First-principles data

anatase TiO2 with 2 Al for Ti and 1 O vacancy in 8 formula units, lowest arrangement found, (101) film at -2% biaxial strain, space group P-1, the ideal anatase cell's axes, single domain at 0 K and fixed strain / DFT-PBEsol (remark: the same calculation in r2SCAN+rVV10 missed its lab check; the anatase cell is partly reconstructed; functionals give different space groups; for one orientation of the dopants) / static relative permittivity εr (lowest principal value) 14.7 / middle eigenvalue of the static dielectric tensor 20.0 / max. principal static k-value 23.4
reaction in water in which HF, acting with HCl, cleaves the Si–O bond of a Si(OH)3-OSi(OH)3 cluster used to model SiO2, extra explicit H2O: 3, etchant: 1 mol/L, preassociated, mechanism: associative / ωB97M-V/C-PCM//B3LYP-D4 (remark: this method missed its lab check) / Gibbs energy of activation at 25 °C taken as the largest increase from the reactants or any preceding minimum 51.2 kJ/mol / log10 of the reaction rate per bond in 1/s from the Eyring equation at 25 °C with the preassociated etchant complex at 1 M 3.8
gaseous MoCp2(OMe)2⁻, quartet, rearranged, anion of: bis(cyclopentadienyl)dimethoxomolybdenum / ωB97X-D3(BJ) (remark: a ground state's spin is unsure) / minimum internuclear distance r_min(Mo–C) 2.338 Å / minimum internuclear distance r_min(Mo–O) 2.009 Å
non-crystalline SiO2 with 4.1 surface OH groups per square nanometer, (dimethylamino)dimethyl(octyl)silane adsorbed, 2.90 nm² periodic slab, gas held at 10 Pa / transition-state theory on r2SCAN+rVV10 (remark: not checked against measurements; crowded by its periodic images; one patch of a glass that a learned potential made; the slab has a lower form) / log10 θ_mol,eq (fractional, non-reactive) at 250 °C -3.5